First-principles data

1. Hf2TaC2N (#164): r2SCAN ΔH_f -1.33 eV/atom
2. AgCuSn2 (#164): PBEsol ΔH_f -0.04 eV/atom